SrAuSn3 (space group I4mm) was studied in PBEsol, where its enthalpy of formation equals -0.48 eV per atom.
ZnIn2Se4 (space group P-42m) (-1% biaxial strain in the (001) plane) was studied in PET-OMat-S (machine-learned potential), where its energy difference ΔE with respect to the unstrained lattice equals 0.800 meV/atom and its mean in-plane stress (negative in compression) equals -0.458 GPa.
Zn5MgS6 (space group P3m1) was studied in DD-r2SCANH, where its theoretical Eg (direct) equals 4.127 eV.
Within r2SCAN, Ba2AuAs (space group R3m) is found to have an effective mass of electrons of 0.42 m0.
SnHgAg2Te4 (space group I-42m) was studied in PET-OMAD-S (machine-learned potential), where its Hill shear modulus equals 11.96 GPa, its VRH Young's modulus equals 32.71 GPa, its C11 equals 50.49 GPa, its C12 equals 36.96 GPa, its C13 equals 36.46 GPa and its C33 equals 49.51 GPa.
Within PBEsol, C4SiGe5 (space group Cm) is found to have a bulk modulus K of 138 GPa.
Within PBEsol, MgSn2S2Se (space group I4/mmm) (on the lattice of MgPb2S2Se) is found to have a median optical transition energy E_med of 2.559 eV.
Within PBEsol, NbCrBa2SO5 (space group I4mm) (remark: not the ground state; without LO-TO splitting) is found to have a highest-frequency Γ mode without LO–TO splitting of 672 1/cm.
Within r2SCAN+SOC, MnB2 (space group P63/mmc) is found to have a net magnetic moment μ of 0.62 Bohr magnetons per atom. In the lab, MnB2 (AlB2 type, P6/mmm) shows a saturation moment per atom of 0.0833 μB (bulk magnetic measurements).
HfSr2S4 (space group Pbam) ([010] axis strained uniaxially by +1%) was studied in QSGW, where its theoretical Eg (direct) equals 3.108 eV.
Within HSE06, AuPtNb2 (space group I4/mmm) is found to have an enthalpy of formation of -0.40 eV per atom.
LaIrGe2Sn (space group I4mm) was studied in PBEsol, where its bulk modulus K equals 107 GPa.
Within PBEsol, PtMoZr2 (space group Fm-3m) is found to have a V/N of 17.8 Å³ per atom.
Within PBEsol, BiTaO5 (space group C2/c) (remark: doubtful) is found to have an average ε∞ of 4.345 and a n∞ (orientational average) of 2.085.
NiCoFe (space group I4mm) was studied in MACE-MPA-0 (machine-learned potential), where its minimum optical phonon frequency ω_min at the Γ point (imaginary modes negative) equals 133.9 1/cm.
CuNiTe (space group F-43m) (5 GPa) was studied in PBEsol (remark: without LO-TO splitting), where its highest-frequency Γ mode without LO–TO splitting equals 244 1/cm.